| formula | system | method | remark | result |
|---|---|---|---|---|
| one Br atom on free-standing monolayer h-BN with a four-atom hole (one N and its three neighbours) whose 6 rim atoms each carry one H | at its deepest site | r²SCAN+rVV10 | - | maximum atomic displacement in the sheet 2.07 Å; net spin magnetic moment μ_s 1 μB |
| single H2O molecule on free-standing graphene with a 6-atom ring vacancy | at its physisorption site | r²SCAN+rVV10 | the molecule can also react with the sheet | maximum atomic displacement in the sheet 0.02 Å; net spin magnetic moment μ_s 0.00 μB; largest antiparallel atomic moment, magnitude in the PAW sphere 0.58 μB; largest local magnetic moment (magnitude, within the PAW sphere) 0.58 μB |